{"formula": "tantala (Ta2O5)", "sg": "Pbam", "case": "neutral missing oxygen atom (V_O) (site 2 of 3), 28-atom host supercell, O-rich regime", "xc": "PBEsol", "remark": "doubtful: it includes the strain energy of another functional's geometry", "formation energy [eV]": 6.26}
{"formula": "Mg2ZnO3", "sg": "P-3m1", "case": "neutral O vacancy (site 3 of 4), 48-atom cell, from the pure elements", "xc": "PBE+D3", "remark": "doubtful: it includes the strain energy of another functional's geometry", "formation energy [eV]": 7.23}
{"formula": "zirconium carbosulfide MAX phase", "case": "neutral missing sulfur atom (V_S), relative to the pure elements, supercell of 32 atoms", "xc": "PBEsol", "formation energy [eV]": 4.33}
{"formula": "Li4RhH4", "sg": "I4/m", "case": "neutral native lithium interstitial (Li_i), relative to the pure elements, supercell of 36 atoms", "xc": "PBEsol", "formation energy [eV]": 1.56}
{"formula": "SrRh2", "sg": "Fd-3m", "case": "neutral Sr vacancy, 24-atom cell, Sr-rich", "xc": "rVV10", "remark": "doubtful: it includes the strain energy of another functional's geometry", "formation energy [eV]": 2.61}
{"formula": "In2NP", "sg": "R3m", "case": "neutral missing indium atom (V_In) (next to 1 N), relative to the pure elements, supercell of 28 atoms", "xc": "PBEsol", "formation energy [eV]": 1.68}
{"formula": "MgZnO2", "sg": "P3m1", "case": "neutral Mg vacancy (site 3 of 3), 36-atom cell, from the pure elements", "xc": "LDA", "remark": "doubtful: it includes the strain energy of another functional's geometry", "formation energy [eV]": 8.91}
{"formula": "sodium tetrafluoroaurate (NaAuF4)", "sg": "I4/mcm", "case": "neutral native sodium interstitial (Na_i), relative to the pure elements, supercell of 24 atoms", "xc": "SevenNet-0 (machine-learned potential)", "formation energy [eV]": -3.23}